{"compound": "H2 adsorbate on a fluorinated m-HfO2(-111) slab, 18.3 F atoms/nm²", "system": "coverage 0.76 per nm², intact", "method": "r2SCAN+rVV10", "remark": "the surface is metastable, as it has a lower form", "deformation energy of the surface [eV]": 0.01, "deformation energy of the adsorbate [eV]": 0.00, "interaction energy of the deformed adsorbate and surface [eV]": -0.11, "nonlocal dispersion term of the adsorption energy [eV]": -0.06, "zero-point energy change on adsorption [eV]": 0.07, "highest harmonic wavenumber of the adsorbate [cm-1]": 4371}
{"compound": "HNMe2 adsorbed on dried amorphous SiO2, with strained, exposed Si and 1.4 free OH per nm²", "system": "coverage 0.69 per nm², intact", "method": "r2SCAN+rVV10", "remark": "one small patch, and a learned potential made the glass; the surface is metastable, as it has a lower form", "deformation energy of the surface [eV]": 1.05, "deformation energy of the adsorbate [eV]": 0.08, "interaction energy of the deformed adsorbate and surface [eV]": -3.12, "nonlocal dispersion term of the adsorption energy [eV]": -0.25}
{"compound": "adsorbed BH3 on a bare α-Al2O3 (0001) surface", "system": "coverage 0.73 per nm², intact", "method": "r2SCAN+rVV10", "deformation energy of the surface [eV]": 0.51, "deformation energy of the adsorbate [eV]": 1.20, "interaction energy of the deformed adsorbate and surface [eV]": -3.67, "nonlocal dispersion term of the adsorption energy [eV]": -0.15, "zero-point energy change on adsorption [eV]": 0.17, "highest harmonic wavenumber of the adsorbate [cm-1]": 2625}
{"compound": "N2O adsorbed on the clean Ir(111) surface", "system": "coverage 0.98 per nm², intact", "method": "r2SCAN+rVV10", "remark": "at best metastable, as a reacted form is lower in r2SCAN+rVV10", "deformation energy of the surface [eV]": 0.14, "deformation energy of the adsorbate [eV]": 2.61, "interaction energy of the deformed adsorbate and surface [eV]": -3.35, "nonlocal dispersion term of the adsorption energy [eV]": -0.27, "zero-point energy change on adsorption [eV]": -0.02, "highest harmonic wavenumber of the adsorbate [cm-1]": 1589}
{"compound": "adsorbed N2H4 on a fluorinated wz-ZnO (10-10) surface carrying 11.9 F atoms per nm²", "system": "coverage 0.75 per nm², intact", "method": "r2SCAN+rVV10", "remark": "the surface is metastable, as it has a lower form; a bond of the surface opens", "deformation energy of the surface [eV]": 1.10, "deformation energy of the adsorbate [eV]": 0.03, "interaction energy of the deformed adsorbate and surface [eV]": -3.19, "nonlocal dispersion term of the adsorption energy [eV]": -0.30, "zero-point energy change on adsorption [eV]": 0.15, "highest harmonic wavenumber of the adsorbate [cm-1]": 3494}
{"compound": "NbCl5 on a clean silicon (100) surface, p(2×2) reconstruction with asymmetric (buckled) dimers", "system": "coverage 0.85 per nm², intact", "method": "r2SCAN+rVV10", "remark": "the gap nearly closes, so it's sensitive to the cell and method; at best metastable, as a reacted form is lower in r2SCAN+rVV10", "deformation energy of the surface [eV]": 1.18, "deformation energy of the adsorbate [eV]": 3.61, "interaction energy of the deformed adsorbate and surface [eV]": -7.52, "nonlocal dispersion term of the adsorption energy [eV]": -0.53, "zero-point energy change on adsorption [eV]": 0.01, "highest harmonic wavenumber of the adsorbate [cm-1]": 454}
{"compound": "AlCl3 on 1 ML H-capped Ge(110) (one H atop each top Ge)", "system": "coverage 0.74 per nm², intact", "method": "r2SCAN+rVV10", "deformation energy of the surface [eV]": 0.10, "deformation energy of the adsorbate [eV]": 0.26, "interaction energy of the deformed adsorbate and surface [eV]": -1.12, "nonlocal dispersion term of the adsorption energy [eV]": -0.27, "zero-point energy change on adsorption [eV]": 0.02, "highest harmonic wavenumber of the adsorbate [cm-1]": 571}
{"compound": "BuSH adsorbed on Co(0001), with a full layer of H in fcc hollows", "system": "coverage 1.19 per nm², intact", "method": "r2SCAN+rVV10", "deformation energy of the surface [eV]": 0.00, "deformation energy of the adsorbate [eV]": 0.00, "interaction energy of the deformed adsorbate and surface [eV]": -0.55, "nonlocal dispersion term of the adsorption energy [eV]": -0.42}